Task: estimate the r2SCAN meta-GGA result for an O atom (bonded to 2 In and 1 Ga; 2.99 Å from the defect) at an O vacancy holding one H (charge -1; as H on metal; the missing O was bonded to 3 In and 1 Zn; nearest metals In at 2.0 Å, Zn at 2.2 Å, In at 2.3 Å, In at 2.3 Å and Ga at 3.0 Å) in amorphous InGaZnO_x (In/Ga/Zn molar ratio 3/1/1) (remark: not checked against measurements; a learned potential made the glass; it may ionize in a larger cell; metals trap two of the electrons, and in HSE06 such forms are almost never as stable as charge +1; includes a lasting rearrangement of the glass; without the cell's charged background, about 0.2 eV higher per unit of positive charge; with the core hole its sign may differ).
Answer: initial-state O 1s binding-energy shift (relative to its element's mean in the defect-free film) -0.48 eV and initial-state O 1s binding-energy shift (relative to the same atom without the defect) -0.35 eV